compound; space group; case; method; remark; ⁹¹Zr Fermi contact term A_iso [MHz]
monoclinic zirconium oxide; P21/c; substitutional Mo impurity at the Zr site, charge 0, spin 1, about C1 symmetry, nucleus: Zr with 7 O at 2.06 to 2.26 Å, 3.45 Å from the atom with the most spin; r²SCAN on HSE06 geometries; "hardly checked against measurements for such a metal; the isotropic part is numerically unsure by about 3 MHz; the isotropic part lacks core polarization; in a test radical the isotropic part was over 25% off the all-electron value"; -4.24
HfZrO4; Pc; Mn on Hf's site, polar orthorhombic phase, Hf and Zr in alternate (001) planes, charge +1, spin 2, about C1 symmetry, nucleus: Zr with 7 O at 2.02 to 2.33 Å, 3.28 Å from the atom with the most spin; r²SCAN on HSE06 geometries; "hardly checked against measurements for such a metal; a state with opposed spins is lower; the ground state is unsure; the isotropic part is numerically unsure by about 3 MHz; the isotropic part lacks core polarization; in a test radical the isotropic part was over 25% off the all-electron value"; -3.35